Relaxed structures from a DFT study of Ge on P's site at the In core of the 30° Shockley partial in InP (F-43m)

They can include metastable forms and reference structures, such as a clean host or a free molecule. Learned potentials proposed many of the starting structures, and made any amorphous part.

The defect in the dipole's cell (GeIn288P287, charge -1), relaxed in r2SCAN:
576
Lattice="22.3452 -20.4671 0.9988 21.172 20.4671 -0.9253 0 0 16.707" pbc="T T T"
P 13.004 9.786 -0.403
In 27.545 7.22 -0.255
P 27.509 9.778 -0.255
In 15.428 10.64 -0.272
In 29.905 10.642 -0.338
P 17.892 6.39 -0.226
P 25.139 6.374 -0.195
In 20.31 7.23 -0.191
P 20.281 9.785 -0.204
In 22.694 10.631 -0.2
P 15.462 13.197 -0.246
P 22.697 13.188 -0.159
In 17.881 14.049 -0.168
In 25.101 14.038 -0.195
In 25.217 3.817 -0.136
P 17.97 16.606 -0.071
P 25.131 16.594 -0.11
In 20.387 17.47 -0.051
In 15.858 0.443 0.035
In 22.939 0.413 0.022
P 13.52 -0.479 0.141
In 28.003 -2.985 0.228
Ge 32.989 -3.72 0.345
In 13.546 -3.035 0.296
In 11.174 -6.568 0.488
In 32.954 -6.309 0.479
P 11.225 -4.052 0.498
P 8.734 -7.282 0.624
In 6.346 -3.003 0.743
In 35.416 -2.92 0.869
P 6.394 -0.44 0.877
In 4.059 0.472 0.999
P 42.965 -0.438 1.106
In 40.566 0.423 1.173
P 4.406 3.006 1.249
P 35.658 -0.379 1.311
In 6.857 3.838 1.308
P 6.92 6.391 1.422
In 35.924 3.879 1.523
P 9.975 -0.637 1.634
P 35.966 6.435 1.562
In 9.358 7.212 1.619
P 11.891 2.923 1.719
P 33.52 3.121 1.693
In 31.143 7.285 1.705
P 31.127 9.834 1.733
In 11.801 10.67 1.677
In 14.302 3.828 1.845
P 14.243 6.381 1.765
P 28.757 6.391 1.828
P 16.651 9.789 1.826
In 26.308 10.629 1.84
In 28.824 3.827 1.887
P 21.521 6.378 1.904
In 16.666 7.233 1.853
In 23.933 7.224 1.893
P 23.9 9.781 1.884
In 19.069 10.638 1.883
P 19.089 13.195 1.923
P 26.302 13.186 1.878
In 21.502 14.048 1.939
P 31.244 -0.432 1.993
P 19.18 2.976 1.953
P 26.424 2.969 1.956
In 21.595 3.823 1.968
P 21.57 16.605 2.034
In 23.977 17.472 2.005
P 24.172 -0.44 2.108
In 12.243 0.413 2.144
In 19.344 0.427 2.133
In 26.578 0.412 2.067
P 16.943 -0.427 2.185
P 19.528 -17.481 2.303
In 21.932 -16.618 2.255
P 22.004 -14.059 2.339
In 24.418 -13.207 2.344
In 21.994 -6.391 2.339
P 21.922 -3.836 2.262
In 17.099 -2.981 2.3
In 24.339 -2.993 2.267
In 33.511 0.641 2.321
In 17.196 -13.194 2.402
P 17.199 -10.638 2.429
P 24.442 -10.649 2.374
In 19.607 -9.793 2.378
In 26.864 -9.8 2.416
P 19.58 -7.237 2.359
P 26.856 -7.244 2.384
In 29.285 -6.381 2.445
P 14.705 -3.847 2.41
P 29.2 -3.827 2.373
In 31.64 -2.956 2.381
In 14.749 -6.405 2.45
In 9.961 -3.101 2.48
P 31.727 -10.686 2.561
In 12.372 -9.821 2.57
P 12.354 -7.269 2.612
P 34.166 -7.242 2.605
In 7.53 -6.434 2.72
In 36.586 -6.39 2.831
P 7.559 -3.882 2.78
In 7.824 0.433 2.807
P 36.683 -3.832 2.934
In 39.112 -3.01 3.034
P 2.976 -0.436 3.106
In 0.586 0.438 3.167
P 39.382 -0.457 3.25
In 36.993 0.389 3.368
P 8.134 2.932 3.38
P 37.102 2.973 3.583
In 10.591 3.73 3.747
P 10.584 6.31 3.73
In 34.771 7.266 3.667
In 32.377 3.982 3.806
P 32.341 6.514 3.797
In 13.003 7.21 3.84
P 13.01 9.776 3.782
In 29.922 10.658 3.833
In 27.552 7.239 3.917
P 27.52 9.796 3.919
In 15.43 10.642 3.906
P 15.455 13.203 3.932
P 15.524 2.97 3.97
P 30.024 2.987 3.971
In 17.951 3.82 4.027
In 25.216 3.822 4.035
P 17.885 6.376 3.952
P 25.147 6.381 3.978
In 20.305 7.225 3.987
P 20.284 9.783 3.971
In 22.697 10.636 3.976
P 22.713 13.195 4.015
In 17.877 14.044 4.016
In 25.121 14.055 3.981
In 30.116 0.406 4.108
P 22.811 2.971 4.063
P 17.958 16.6 4.126
P 25.192 16.617 4.064
In 20.371 17.466 4.135
P 20.578 -0.437 4.206
P 27.725 -0.445 4.2
In 15.658 0.426 4.236
In 22.974 0.419 4.186
P 23.131 -17.471 4.341
In 25.549 -16.607 4.344
In 20.716 -2.989 4.345
In 18.319 -16.624 4.403
P 25.628 -14.051 4.436
In 20.795 -13.206 4.433
P 23.204 -7.241 4.437
P 18.313 -3.841 4.38
P 25.541 -3.843 4.385
In 27.962 -2.992 4.424
P 13.218 -0.435 4.37
P 18.388 -14.06 4.478
In 28.053 -13.2 4.501
P 20.81 -10.646 4.465
P 28.092 -10.64 4.516
In 15.998 -9.8 4.529
In 23.225 -9.797 4.458
P 15.972 -7.247 4.521
In 18.375 -6.395 4.451
In 25.627 -6.398 4.459
In 13.473 -2.985 4.477
P 13.599 -10.655 4.625
In 30.522 -9.782 4.625
P 30.536 -7.212 4.562
P 32.988 -3.721 4.564
In 11.111 -6.359 4.674
In 32.964 -6.3 4.651
P 11.056 -3.767 4.691
P 8.73 -7.255 4.799
In 6.433 -2.995 4.91
In 35.453 -2.975 5.023
P 6.74 -0.436 5.001
In 4.294 0.432 5.141
In 33.594 0.645 5.121
P 42.889 -0.44 5.3
In 40.497 0.429 5.381
P 4.446 2.987 5.415
P 35.844 -0.471 5.491
In 6.883 3.824 5.465
P 6.933 6.385 5.585
In 35.948 3.896 5.686
P 35.973 6.447 5.747
In 9.365 7.216 5.786
In 11.798 10.681 5.841
P 11.84 2.887 5.927
P 33.562 3.1 5.862
P 14.232 6.356 5.95
In 31.136 7.297 5.902
P 31.124 9.842 5.915
In 14.274 3.794 6.035
In 28.806 3.843 6.035
P 28.749 6.403 6.004
In 16.657 7.219 6.028
P 16.649 9.778 6
In 26.306 10.624 6.016
P 19.187 2.976 6.126
P 26.41 2.975 6.132
In 21.599 3.822 6.142
P 21.524 6.377 6.078
In 23.935 7.222 6.066
P 23.9 9.779 6.06
In 19.07 10.629 6.058
P 19.095 13.186 6.096
P 26.297 13.179 6.06
In 21.507 14.046 6.11
P 31.465 -0.378 6.177
P 21.581 16.604 6.201
In 23.986 17.481 6.163
P 16.965 -0.438 6.28
P 24.14 -0.442 6.302
In 19.359 0.426 6.267
In 26.533 0.419 6.271
In 21.921 -16.613 6.435
P 19.514 -17.478 6.482
P 22 -14.054 6.516
In 24.414 -13.194 6.522
P 24.446 -10.637 6.549
P 19.578 -7.236 6.545
In 21.991 -6.393 6.522
P 14.705 -3.857 6.536
P 21.912 -3.838 6.452
P 29.254 -3.807 6.529
In 17.097 -2.99 6.455
In 24.324 -2.993 6.456
In 17.203 -13.19 6.579
P 17.2 -10.634 6.615
In 19.608 -9.792 6.56
In 26.87 -9.789 6.595
P 26.866 -7.23 6.56
In 14.754 -6.413 6.607
In 29.295 -6.369 6.63
In 31.687 -2.906 6.576
In 12.101 0.405 6.567
P 31.729 -10.679 6.734
In 12.371 -9.826 6.705
P 12.356 -7.276 6.701
P 34.162 -7.217 6.778
In 7.525 -6.449 6.908
In 9.926 -3.1 6.92
In 36.594 -6.398 7.021
P 7.528 -3.902 7
P 36.649 -3.841 7.136
In 39.084 -2.994 7.213
P 3.009 -0.423 7.195
In 7.682 0.452 7.234
In 0.611 0.439 7.286
P 39.311 -0.439 7.469
In 36.913 0.448 7.613
P 8.09 2.971 7.581
P 9.931 -0.627 7.746
P 37.097 3.007 7.768
In 34.756 7.28 7.846
In 10.561 3.751 7.942
P 10.575 6.328 7.908
In 32.362 3.9 7.952
P 32.348 6.457 7.963
In 12.997 7.221 8.012
P 13.007 9.791 7.95
In 29.905 10.643 8.015
P 15.556 2.971 8.143
P 29.992 3.006 8.127
P 17.894 6.387 8.127
In 27.541 7.227 8.099
P 20.285 9.782 8.149
P 27.508 9.783 8.099
In 15.434 10.636 8.082
P 15.467 13.195 8.11
In 30.177 0.454 8.205
P 22.804 2.97 8.244
In 17.967 3.837 8.198
In 25.211 3.821 8.217
P 25.136 6.378 8.159
In 20.313 7.228 8.162
In 22.697 10.63 8.153
P 22.7 13.186 8.194
In 17.889 14.045 8.186
In 25.104 14.038 8.158
P 25.136 16.593 8.242
P 27.778 -0.431 8.341
P 17.968 16.602 8.283
In 20.388 17.471 8.303
P 20.526 -0.431 8.393
In 15.859 0.44 8.388
In 22.931 0.416 8.375
P 23.14 -17.471 8.507
In 25.56 -16.609 8.503
In 20.691 -2.984 8.525
P 13.521 -0.48 8.495
In 18.326 -16.62 8.588
P 25.632 -14.052 8.602
In 20.797 -13.204 8.613
P 20.817 -10.645 8.642
In 23.231 -9.794 8.637
P 23.214 -7.237 8.613
In 18.359 -6.391 8.63
In 25.635 -6.39 8.637
P 18.285 -3.834 8.561
P 25.57 -3.834 8.552
In 13.546 -3.035 8.649
In 27.995 -2.978 8.587
P 18.391 -14.058 8.658
In 28.061 -13.213 8.669
P 28.092 -10.65 8.691
In 15.981 -9.796 8.708
P 15.95 -7.238 8.703
P 30.529 -7.221 8.744
P 32.975 -3.738 8.724
P 13.57 -10.628 8.804
In 30.521 -9.791 8.805
In 11.174 -6.568 8.841
In 32.954 -6.316 8.84
P 11.225 -4.052 8.851
P 8.734 -7.281 8.977
In 6.35 -3.002 9.095
In 35.414 -2.931 9.214
P 6.395 -0.439 9.23
In 4.062 0.474 9.352
P 42.963 -0.437 9.46
In 40.563 0.423 9.53
P 35.617 -0.396 9.645
P 4.409 3.008 9.603
In 6.859 3.84 9.661
P 6.922 6.395 9.776
In 35.921 3.882 9.878
P 35.965 6.436 9.916
P 9.976 -0.637 9.988
P 33.516 3.126 10.044
In 9.361 7.215 9.972
In 11.798 10.68 10.021
P 11.891 2.922 10.072
P 14.247 6.377 10.114
In 31.141 7.286 10.057
P 31.126 9.834 10.087
In 14.303 3.824 10.196
In 28.818 3.834 10.236
P 28.754 6.395 10.179
In 16.669 7.23 10.206
In 23.933 7.225 10.249
P 16.655 9.786 10.179
P 23.901 9.782 10.239
In 19.073 10.634 10.235
In 26.307 10.631 10.196
P 26.303 13.187 10.233
P 31.255 -0.45 10.326
P 19.179 2.976 10.308
P 26.419 2.973 10.308
In 21.593 3.823 10.323
P 21.521 6.378 10.259
P 19.094 13.191 10.275
In 21.506 14.046 10.291
In 26.566 0.416 10.419
P 21.576 16.604 10.382
In 23.982 17.472 10.355
P 16.942 -0.428 10.54
P 24.164 -0.439 10.459
In 12.244 0.412 10.498
In 19.343 0.428 10.488
In 21.933 -16.617 10.608
P 21.917 -3.837 10.614
In 24.331 -2.991 10.619
P 19.528 -17.482 10.658
P 22.004 -14.059 10.692
In 24.42 -13.206 10.697
P 24.445 -10.648 10.727
In 19.606 -9.794 10.731
P 19.579 -7.238 10.713
P 26.856 -7.242 10.739
In 21.992 -6.391 10.693
P 29.227 -3.831 10.708
In 17.097 -2.981 10.655
In 31.656 -2.95 10.745
In 33.502 0.657 10.696
In 17.195 -13.195 10.755
P 17.198 -10.639 10.783
In 26.867 -9.8 10.772
In 14.748 -6.405 10.804
In 29.283 -6.387 10.817
P 14.703 -3.848 10.765
In 9.962 -3.102 10.834
P 31.728 -10.679 10.916
In 12.37 -9.819 10.924
P 12.353 -7.268 10.966
P 34.162 -7.216 10.958
In 7.531 -6.434 11.074
P 7.56 -3.882 11.134
In 36.596 -6.395 11.187
In 7.825 0.433 11.16
P 36.657 -3.836 11.287
In 39.102 -3.01 11.379
P 2.977 -0.435 11.458
In 0.586 0.438 11.52
P 39.366 -0.458 11.6
In 36.969 0.367 11.721
P 8.134 2.932 11.732
P 37.094 2.957 11.93
In 34.769 7.267 12.021
In 10.591 3.729 12.099
P 10.584 6.309 12.082
P 32.339 6.516 12.15
P 13.012 9.771 12.118
In 32.372 3.984 12.159
In 13.004 7.207 12.184
In 29.922 10.658 12.188
P 15.524 2.969 12.324
P 30.022 2.981 12.308
P 17.885 6.376 12.307
P 25.147 6.381 12.333
In 20.304 7.225 12.342
In 27.552 7.239 12.272
P 20.284 9.783 12.327
P 27.52 9.796 12.274
In 15.429 10.641 12.256
In 22.697 10.636 12.331
P 15.457 13.2 12.286
In 25.121 14.055 12.335
In 30.102 0.401 12.444
P 22.811 2.972 12.417
In 17.951 3.82 12.382
In 25.215 3.823 12.391
P 22.714 13.195 12.37
In 17.878 14.043 12.365
P 25.192 16.617 12.418
P 27.715 -0.451 12.541
In 22.973 0.419 12.542
P 17.965 16.599 12.46
In 20.375 17.465 12.478
P 20.577 -0.437 12.561
In 15.658 0.426 12.591
P 23.131 -17.471 12.694
In 25.55 -16.607 12.698
P 18.313 -3.841 12.735
P 25.545 -3.845 12.724
In 20.715 -2.989 12.7
P 13.218 -0.435 12.724
In 18.312 -16.631 12.755
P 18.385 -14.066 12.83
P 25.628 -14.051 12.79
In 20.792 -13.209 12.786
P 20.809 -10.649 12.818
In 23.224 -9.799 12.811
P 23.203 -7.242 12.789
In 18.375 -6.395 12.804
In 25.626 -6.4 12.817
In 13.473 -2.986 12.832
In 27.968 -2.998 12.771
In 28.053 -13.201 12.856
P 28.092 -10.641 12.872
In 15.998 -9.8 12.883
P 15.971 -7.248 12.875
P 30.535 -7.215 12.924
P 32.98 -3.719 12.873
P 13.598 -10.655 12.978
In 30.522 -9.785 12.987
In 11.111 -6.359 13.028
In 32.96 -6.3 13.026
P 11.056 -3.767 13.046
P 8.729 -7.255 13.153
In 6.434 -2.996 13.264
In 35.446 -2.978 13.398
P 6.74 -0.437 13.354
In 4.293 0.431 13.494
In 33.574 0.648 13.496
P 42.885 -0.441 13.648
In 40.491 0.427 13.732
P 4.444 2.984 13.769
In 6.882 3.82 13.818
P 35.826 -0.47 13.853
P 6.931 6.38 13.938
In 35.947 3.893 14.035
P 35.973 6.445 14.097
In 9.363 7.211 14.139
P 33.559 3.106 14.216
In 11.802 10.665 14.183
P 11.839 2.887 14.28
P 14.229 6.357 14.3
In 31.136 7.296 14.257
P 31.124 9.841 14.268
In 14.272 3.796 14.387
In 28.811 3.833 14.384
P 21.523 6.377 14.434
P 28.751 6.395 14.354
In 16.654 7.221 14.381
In 23.935 7.222 14.421
P 16.646 9.78 14.354
P 23.899 9.778 14.415
In 19.066 10.631 14.412
In 26.306 10.623 14.372
P 19.092 13.189 14.449
P 26.296 13.178 14.415
P 31.431 -0.369 14.501
P 19.187 2.976 14.481
P 26.413 2.97 14.483
In 21.6 3.822 14.498
In 21.504 14.047 14.463
In 23.983 17.48 14.515
P 16.965 -0.437 14.635
In 19.36 0.426 14.622
In 26.539 0.413 14.624
P 21.578 16.606 14.551
P 24.143 -0.445 14.654
P 19.512 -17.479 14.833
In 21.919 -16.615 14.786
P 21.918 -3.838 14.802
In 17.098 -2.989 14.81
In 24.334 -2.996 14.805
P 21.997 -14.056 14.869
In 17.202 -13.19 14.932
In 24.411 -13.197 14.875
P 24.443 -10.64 14.902
In 19.608 -9.792 14.913
P 19.578 -7.237 14.898
P 26.865 -7.233 14.914
In 21.991 -6.393 14.875
P 14.706 -3.857 14.89
P 29.245 -3.806 14.861
In 31.686 -2.893 14.925
In 12.101 0.405 14.92
P 17.2 -10.635 14.968
In 26.867 -9.791 14.951
In 14.755 -6.412 14.961
In 29.295 -6.366 14.998
P 31.728 -10.689 15.09
In 12.371 -9.826 15.059
P 12.356 -7.276 15.055
P 34.166 -7.25 15.125
In 7.524 -6.45 15.262
In 9.925 -3.1 15.274
In 36.583 -6.391 15.372
P 7.527 -3.902 15.355
P 36.678 -3.839 15.486
P 3.007 -0.424 15.547
In 39.098 -2.999 15.551
In 0.608 0.436 15.636
In 7.681 0.451 15.588
P 39.314 -0.443 15.819
P 8.089 2.968 15.935
In 36.918 0.453 15.972
P 9.931 -0.627 16.1
P 37.099 3.013 16.116
In 34.758 7.279 16.199
In 10.559 3.75 16.296
In 32.362 3.899 16.312
P 10.574 6.325 16.262
P 32.349 6.458 16.317
In 12.996 7.22 16.366
P 15.553 2.975 16.497
P 29.993 3.005 16.481
In 30.184 0.451 16.565
P 22.808 2.968 16.598
In 17.966 3.839 16.552
P 20.531 -0.432 16.747
P 27.783 -0.435 16.693
P 23.135 -17.474 16.859
In 18.327 -16.617 16.94
In 25.556 -16.615 16.856
P 18.29 -3.833 16.914
P 25.572 -3.835 16.903
In 20.698 -2.985 16.877
P 18.391 -14.056 17.01
P 25.625 -14.06 16.955
In 20.797 -13.203 16.967
In 28.053 -13.225 17.022
P 28.081 -10.666 17.044
P 20.816 -10.645 16.996
In 23.23 -9.795 16.991
P 23.213 -7.238 16.966
In 18.36 -6.39 16.983
In 25.635 -6.391 16.99
In 15.982 -9.795 17.061
P 15.952 -7.237 17.056
P 30.526 -7.25 17.095
P 13.571 -10.629 17.157
In 30.505 -9.804 17.157
